Calculated properties

C54-TiSi2 was studied in vdW-DF-C09, where its density of states within about 0.2 eV of the Fermi energy equals 0.368 states/eV per atom.
Au4N3Br2Cl (C2, no. 5) ([100] axis strained by +3%, remaining dimensions unchanged) was studied in PBE (remark: doubtful), where its density of states within about 0.2 eV of the Fermi energy equals 0.311 states/eV per atom.
A 2D sheet of Nb2S3Se was studied in PBE, where its density of states within about 0.2 eV of the Fermi energy equals 0.828 states/eV per atom.
Within PBE, Fe3PbSn (R-3m, no. 166) (under +3.6% shear between [0001] and [1-100]) is found to have a density of states within about 0.2 eV of the Fermi energy of 0.575 states/eV per atom, a degree of spin polarisation around E_F of -3.32 %, a maximum spin magnetic moment on a single atom of 2.247 μ_B, a strain energy E_s of 3.171 meV atom⁻¹ and a tangential stress of 1.612 GPa.
CoNi3SiGe3 (Pm, no. 6) (under +6.75% shear between [100] and [010]) was studied in WC, where its density of states within about 0.2 eV of the Fermi energy equals 0.301 states/eV per atom.
Within optB88-vdW, IrNi3Si4 (R3, no. 146) is found to have a density of states within about 0.2 eV of the Fermi energy of 0.267 states/eV per atom.
Within PBEsol, WNbS4 (P-6m2, no. 187) (in the WReS4 lattice) is found to have a density of states within about 0.2 eV of the Fermi energy of 0.413 states/eV per atom.
Na2CuNbO4 (P-6m2, no. 187) was studied in LAK, where its density of states within about 0.2 eV of the Fermi energy equals 0.203 states/eV per atom.